Simulation summary

Formula & Symmetry & Method & Atomic volume [Å³/atom] \\
\hline
KNa2Bi & Fm-3m & r2SCAN meta-GGA & 30 \\
LaPt4Cd & P4/mmm & r2SCAN meta-GGA & 18 \\
K2PdO2 & Immm & r2SCAN+rVV10 & 16 \\
PrRe4Si2 & Cmmm & GGA-PBE & 17 \\
Ba2CaGaTe4I & Cmc2_1 & r2SCAN meta-GGA & 37 \\
Rb2Zn(SeO3)2 & R-3m & r2SCAN+rVV10 & 16 \\
Ti2AuH2 & I4/mmm & r2SCAN meta-GGA & 11 \\
WReO4 & P2/c & r2SCAN meta-GGA & 11 \\
Fe2IrPd & I4/mmm & r2SCAN meta-GGA & 14 \\
Lu2I3Cl3 & R32 & r2SCAN+rVV10 & 45 \\
Rb2PtP2 & Cmcm & GGA-PBE & 30 \\
CsPaO3 & Pm-3m & GGA-PBE & 18 \\